{"formula": "SnBr2", "sg": "C2/m", "case": "at 8 GPa", "xc": "sX-LDA", "calculated band gap [eV]": 1.2, "measured": "SnBr2 (Pnma) at ambient pressure: band gap 3.4 eV"}
{"formula": "As₃Cl₂ISr₆", "sg": "#12", "xc": "r²SCAN+SOC", "E_f [eV atom⁻¹]": -1.9}
{"formula": "SrMo2O4", "sg": "I41/amd", "xc": "rSCAN", "calculated E_g (direct) [eV]": 1.069}
{"formula": "AsCaRb", "sg": "#129", "xc": "DD-RSH-CAM", "calculated E_g (direct) [eV]": 2.480}
{"formula": "ordered Ta₀.₇₅Nb₀.₂₅Cr₂", "sg": "#115", "xc": "r²SCAN+rVV10", "remark": "doubtful: it includes the strain energy of another functional's geometry", "E_f [eV atom⁻¹]": 0.1}
{"formula": "Cd₃MgS₃Te", "sg": "#160", "xc": "TASK", "effective mass of electrons [mₑ]": 0.24}
{"formula": "GaInO₇Zn₄", "sg": "#194", "case": "[11̄00] axis strained uniaxially by +2%", "xc": "GGA-PBEsol", "lowest q = 0 optical phonon frequency ν_opt (minus sign if imaginary) [1/cm]": 24.87}
{"formula": "ordered Mg₀.₇₅Zn₀.₂₅Se", "sg": "#215", "xc": "r²SCAN", "effective mass of electrons [mₑ]": 0.20}